We ran RPBE-D3//r2SCAN+rVV10 on GaCl3 adsorbed on hydroxylated wurtzite ZnO(0001) with 5.6 bridging OH per nm² (coverage 0.92 per nm², reacted: split into GaCl2 (on O and Zn) and Cl (on Zn), 1 Ga-Cl bond opened) (remark: not checked against measurements; the slab has an unscreened polarization field; counts from the monomer, though the vapour can be largely dimers; other products may be lower) and found that its reactive adsorption energy from the gas (negative if exothermic) is -3.76 eV.
When Ti(OMe)4 adsorbed on Si(100)-(2×1), with one Cl on each dimer atom (coverage 0.85 per nm², reacted: TiC4H12O4Cl (with Cl from the surface, on Si)) is calculated with r2SCAN+rVV10 (remark: not checked against measurements; counts from the monomer, though the vapour can be largely dimers; other products may be lower), the reactive adsorption energy from the gas (negative if exothermic) is -0.83 eV.
When SiH4 adsorbate on a dried a-SiO2 slab with strained, exposed Si and 1.4 free OH groups/nm² (coverage 0.69 per nm², reacted: split into SiH3 (on O) and H (on Si), 1 Si-H bond opened) is calculated with ωB97M-V//r2SCAN+rVV10 (remark: the same calculation in r2SCAN+rVV10 missed its lab check; one small patch, and a learned potential made the glass; the surface is metastable, as it has a lower form; other products may be lower), the reactive adsorption energy from the gas (negative if exothermic) is -1.52 eV.
When the SiHCl3 adsorption complex on OH-covered amorphous InGaZnO4, with 6.9 OH groups/nm² (coverage 0.86 per nm², reacted: split into SiHCl2 (on O) and Cl (on Ga), 1 Si-Cl bond opened) is calculated with RPBE-D3//r2SCAN+rVV10 (remark: not checked against measurements; one small patch, and a learned potential made the glass; the surface is metastable, as it has a lower form; other products may be lower), the reactive adsorption energy from the gas (negative if exothermic) is -1.97 eV.
We ran ωB97M-V//r2SCAN+rVV10 on NH3 adsorbed on hydroxylated α-Al2O3(0001), with 5.1 terminal OH and 5.1 bridging OH per nm² (coverage 0.73 per nm², reacted: NH4 (with H from the surface, unbound)) (remark: not checked against measurements; other products may be lower) and found that its reactive adsorption energy from the gas (negative if exothermic) is -1.80 eV.
We ran rev-vdW-DF2//r2SCAN+rVV10 on WCl6 adsorbed on hydroxylated monoclinic HfO2(-111), with 2.3 terminal OH and 2.3 bridging OH per nm² (coverage 0.76 per nm², reacted: split into WCl5 (on Hf and O) and Cl (on Hf), 1 W-Cl bond opened) (remark: not checked against measurements; other products may be lower) and found that its reactive adsorption energy from the gas (negative if exothermic) is -2.72 eV.
When hexafluorobutadiene adsorbed on bare NiSi(010), in the setting Pnma, whose b is the shortest axis (coverage 0.89 per nm², reacted: split into C4F5 (on Ni and Si) and F (on Si), 1 C-F bond opened) is calculated with rev-vdW-DF2 (remark: not checked against measurements; the thin slab distorts; the surface is metastable, as it has a lower form; other products may be lower), the reactive adsorption energy from the gas (negative if exothermic) is -4.17 eV.
When EtOH adsorbed on bare AlN(10-10) (coverage 1.08 per nm², reacted: split into C2H5O (on Al) and H (on N), 1 O-H bond opened) is calculated with ωB97M-V//r2SCAN+rVV10 (remark: not checked against measurements; other products may be lower), the reactive adsorption energy from the gas (negative if exothermic) is -3.31 eV.
We ran r2SCAN+rVV10 on EtOH adsorbed on bare GaN(10-10) (coverage 1.01 per nm², reacted: split into C2H5O (on Ga) and H (on N), 1 O-H bond opened) (remark: not checked against measurements; other products may be lower) and found that its reactive adsorption energy from the gas (negative if exothermic) is -2.56 eV.
We ran ωB97M-V//r2SCAN+rVV10 on XeF2 adsorbed on a bare Si0.5Ge0.5(100) slab, p(2×2), dimers buckled (coverage 0.82 per nm², reacted: split into Xe (unbound) and 2 × F (on Si), 2 Xe-F bonds opened) (remark: the same calculation in r2SCAN+rVV10 missed its lab check; one random arrangement of the alloy) and found that its reactive adsorption energy from the gas (negative if exothermic) is -8.52 eV.
When HfCp(NMe2)3 adsorbed on hydroxylated anatase TiO2(001), with 4.7 terminal OH per nm² (coverage 0.78 per nm², reacted: HfC11H24N3 (with H from the surface, on O)) is calculated with RPBE-D3//r2SCAN+rVV10 (remark: not checked against measurements; the real surface's reconstruction is left out; other products may be lower), the reactive adsorption energy from the gas (negative if exothermic) is -1.78 eV.
We ran rev-vdW-DF2//r2SCAN+rVV10 on adsorbed F2 on unpassivated Ge(100) with a p(2×2) buckled-dimer reconstruction (coverage 0.78 per nm², reacted: split into 2 × F (on Ge), 1 F-F bond opened) (remark: the same calculation in r2SCAN+rVV10 missed its lab check) and found that its reactive adsorption energy from the gas (negative if exothermic) is -7.08 eV.
We ran vdW-DF2 on InMe3 adsorbed on Mo(110), with half a layer of O in threefold hollows (2×1) (coverage 0.89 per nm², reacted: split into InCH3 (on Mo) and 2 × CH3 (on Mo), 2 In-C bonds opened) (remark: not checked against measurements; other products may be lower) and found that its reactive adsorption energy from the gas (negative if exothermic) is -1.04 eV.
We ran r2SCAN+rVV10 on Si2H6 on clean Ru(0001) (coverage 0.99 per nm², reacted: split into Si2H2 (on Ru) and 4 × H (on Ru), 4 Si-H bonds opened) (remark: this method missed its lab check) and found that its reactive adsorption energy from the gas (negative if exothermic) is -6.17 eV.
When (3-dimethylaminopropyl)dimethylindium adsorbed on fluorinated bixbyite In2O3(111), with 10.1 F per nm² (coverage 0.56 per nm², reacted: split into InC2H6 (on F and O) and C5H12N (on O), 1 In-C and 1 In-N bonds opened) is calculated with RPBE-D3//r2SCAN+rVV10 (remark: not checked against measurements; electrons probably enter the slab's conduction band, so it's sensitive to the cell and method; one of several forms of this termination; other products may be lower), the reactive adsorption energy from the gas (negative if exothermic) is -2.17 eV.
We ran vdW-DF2 on SiMe2Cl2 adsorbed on bare CoSi2(111), ending in a Si-Co-Si trilayer (coverage 0.91 per nm², reacted: split into SiC2H6Cl (on Co) and Cl (on Co and Si), 1 Si-Cl bond opened) (remark: not checked against measurements; other products may be lower) and found that its reactive adsorption energy from the gas (negative if exothermic) is -0.40 eV.
We ran r2SCAN+rVV10 on InMe3 adsorbed on bare Pt(111) (coverage 0.94 per nm², reacted: split into InCH3 (on Pt) and 2 × CH3 (on Pt), 2 In-C bonds opened) (remark: this method missed its lab check) and found that its reactive adsorption energy from the gas (negative if exothermic) is -4.36 eV.
We ran vdW-DF2 on HexSH adsorbed on bare W(110) (coverage 0.88 per nm², reacted: split into C6H13S (on W) and H (on W), 1 S-H bond opened) (remark: the same calculation in r2SCAN+rVV10 missed its lab check; other products may be lower) and found that its reactive adsorption energy from the gas (negative if exothermic) is -2.64 eV.
We ran rev-vdW-DF2 on H2 adsorbed on bare Ir(111) (coverage 0.98 per nm², reacted: split into 2 × H (on Ir), 1 H-H bond opened) (remark: the same calculation in r2SCAN+rVV10 missed its lab check; other products may be lower) and found that its reactive adsorption energy from the gas (negative if exothermic) is -0.76 eV.
We ran ωB97M-V//r2SCAN+rVV10 on hydroxylated bixbyite Y2O3(111) (3.1 bridging OH per nm²) with adsorbed ZrCl4 (coverage 0.52 per nm², reacted: split into ZrCl3 (on O and Y) and Cl (on Y), 1 Zr-Cl bond opened) (remark: not checked against measurements; other products may be lower) and found that its reactive adsorption energy from the gas (negative if exothermic) is -5.60 eV.